crystal  symmetry  system  method  remark  result
MgLuAlO4  R3m  -  DFT (PBEsol)  -  single-crystal elastic constant C33 258.5 GPa; single-crystal elastic constant C44 81.94 GPa; Poisson's ratio (Voigt–Reuss–Hill average) 0.303; longitudinal sound speed in the polycrystalline material 6.581 km/s; shear sound speed (polycrystalline) 3.500 km/s; Debye characteristic temperature from elastic data 516.4 K
RbK2BiI6  #146  Ba incorporated on the K sublattice (site 1 of 2), 1 in 8  DFT (PBEsol)  -  substitution energy -0.40 eV
TiIrGe  #187  -  r2SCAN+SOC  doubtful: it includes the strain energy of another functional's geometry  formation energy per atom -0.75 eV atom⁻¹
HfZr2Fe6Al3  #71  -  r2SCAN meta-GGA  doubtful: the cells may be in different spin or electronic states, so their differences needn't come from the stated change  density of electronic states g(E) within roughly 0.4 eV on either side of the Fermi level 0.943 states/eV per atom; spin polarization around the Fermi energy -43.84 %; largest local magnetic moment (spin contribution) 2.605 Bohr magnetons; mixing energy relative to HfFe2Al and ZrFe2Al in the Fm-3m structure 1.224 meV/atom
ScRu4Sn6  #121  -  PET-OMAD-S (machine-learned potential)  -  Voigt–Reuss–Hill shear modulus 60.87 GPa; Hill Young's modulus E_H 158.2 GPa; single-crystal elastic constant C11 226.0 GPa; single-crystal elastic constant C12 71.04 GPa; single-crystal elastic constant C13 95.76 GPa; single-crystal elastic constant C33 207.6 GPa
Mg6GaAl  P4/mmm  neutral Al vacancy, 64-atom cell, from the pure elements  PET-OMat-S (machine-learned potential)  -  defect formation enthalpy ΔH_f 0.51 eV
Th5Pb3  #193  Y incorporated on the Th sublattice (8-fold site), 1 in 20  BEEF-vdW  -  density of electronic states g(E) within roughly 0.4 eV on either side of the Fermi level 1.075 states/eV per atom
TaMoSi  #46  (010)-oriented surface, 6.0 Å film  HSE06 hybrid DFT  doubtful: it includes the strain energy of another functional's geometry  surface energy 3.21 J m⁻²
YNiSn  P31m  In substituting for Sn, 1 in 9  DFT (PBEsol)  -  density of electronic states g(E) within roughly 0.4 eV on either side of the Fermi level 0.489 states/eV per atom
Si4C  #166  (11-20)-oriented surface, 3.5 Å film  r2SCAN meta-GGA  -  surface energy 0.82 J m⁻²
BaV2CoO8  #147  (10-10)-oriented surface, 8.9 Å film  DFT (PBEsol)  -  density of electronic states g(E) within roughly 0.2 eV on either side of the Fermi level 0.424 states/eV per atom; spin polarization around the Fermi energy -99.45 %; largest local magnetic moment (spin contribution) 0.670 Bohr magnetons
Pd5SnGe  #123  neutral Sn antisite on the Pd site (12-fold site), 28-atom cell, from the pure elements  BEEF-vdW  doubtful: it includes the strain energy of another functional's geometry  defect formation enthalpy ΔH_f 1.92 eV
BaPd2Ga  #166  -  r2SCAN meta-GGA  -  formation energy per atom -0.72 eV atom⁻¹
CaCuO2  P4/mmm  Cd substituting for Cu, 25% Cd  MS-PBEl  -  density of electronic states g(E) within roughly 0.4 eV on either side of the Fermi level 0.138 states/eV per atom
TiNi2Al5  P2/m  In substituting for Al (site 3 of 4), 1 in 20  r2SCAN+rVV10  doubtful: it includes the strain energy of another functional's geometry  substitution energy 0.96 eV
HfPdSb  #62  Bi incorporated on the Sb sublattice, 1 in 8  r2SCAN+SOC  doubtful: it includes the strain energy of another functional's geometry  substitution energy 1.18 eV
LiAgSO4  I-4  (100) surface, 10.1 Å film  r2SCAN meta-GGA  -  ionization potential (IP) 6.91 eV
B4N3P  #38  neutral vacancy on the B sublattice (next to 2 N), 64-atom cell, from the pure elements  r2SCAN meta-GGA  -  defect formation enthalpy ΔH_f -0.48 eV
VGeO4  #109  (110)-oriented surface, 6.6 Å film  mBEEF  -  ionization potential (IP) 6.47 eV
LiSnBr3  #36  two-dimensional structure, 2 layers  HSE12  -  ionization potential (IP) 7.03 eV
Ti2VC3  #139  -  DFT-LDA  -  density of electronic states g(E) within roughly 0.2 eV on either side of the Fermi level 0.370 states/eV per atom
NaNiO2  #14  (010)-oriented surface, 9.0 Å film  HSE06 hybrid DFT  doubtful: it includes the strain energy of another functional's geometry  surface energy 1.19 J m⁻²
Ta3Pt4  #139  (110)-oriented surface, 11.9 Å film  r2SCAN meta-GGA  -  work function Φ 4.86 eV
Ca6SeTe5  #12  (010)-oriented surface, 19.8 Å film  DFT (PBEsol)  -  surface energy 0.66 J m⁻²
IrRhZnGa  #216  (110)-oriented surface, 4.2 Å film  HSE06 hybrid DFT  -  computed energy band gap 0.00 eV
HfFeIrGa  #216  (110)-oriented surface, 6.5 Å film  HSE03  -  computed energy band gap 0.00 eV
KMgTlSiTe4  #23  Br incorporated on the Te sublattice, 1 in 16  r2SCAN meta-GGA  -  total spin moment per cell 1 Bohr magnetons; largest local magnetic moment (spin contribution) 0.325 Bohr magnetons
ScPb2BiO6  P21/c  (010) surface, 8.8 Å film  HSE06 hybrid DFT  -  surface energy 0.82 J m⁻²
AgCuTl2Cl6  #139  (100)-oriented surface, 10.3 Å film  r2SCAN meta-GGA  -  density of electronic states g(E) within roughly 0.2 eV on either side of the Fermi level 0.175 states/eV per atom
La6YS8  I4/mmm  -  r2SCAN+D3(BJ)-ATM  -  density of electronic states g(E) within roughly 0.4 eV on either side of the Fermi level 0.444 states/eV per atom
Sr2MgH6  #164  -  TASK  -  computed energy band gap 4.52 eV
Mo2VReTe8  #44  neutral vacancy on the Te sublattice (site 4 of 4), 24-atom cell, from the pure elements  DFT (PBEsol)  doubtful: it includes the strain energy of another functional's geometry  defect formation enthalpy ΔH_f 1.77 eV